We ran PBEsol on r2SCAN+rVV10 geometries on a Pca2_1 Hf₀.₅Zr₀.₅O₂ (101) slab in vacuum (8 cation layers) (polar axis [001], Hf planes alternating with Zr planes, NH-for-O substitution at a coverage of 3 per 37 Å² on each surface) (remark: not checked against measurements; it may have no barrier to the lower form; sensitive to the arrangement of H; only metastable) and found that its vacuum level step across the film (positive-polarization side minus negative-polarization side) is -1.67 eV.

When a Pca2_1 HfO₂ (111) slab in vacuum (5 cation layers) (polar axis: c, surface substitution: O by NH, 2 per face, cell area: 45 Å²) is calculated with LDA on r2SCAN+rVV10 geometries (remark: not checked against measurements; sensitive to the arrangement of H), the vacuum level step across the film (positive-polarization side minus negative-polarization side) is -1.40 eV.

When a Pca2_1 ZrO₂ (111) slab in vacuum (2 cation layers) (polar axis [001], H₂O-covered surfaces (4 H₂O/46 Å² each)) is calculated with r2SCAN+rVV10 (remark: not checked against measurements; some molecules are loosely bound and turn easily; sensitive to the arrangement of H), the vacuum level step across the film (positive-polarization side minus negative-polarization side) is -0.30 eV and the IP − IP_bare (each from the bulk valence band edge and averaged over both faces) is -1.32 eV.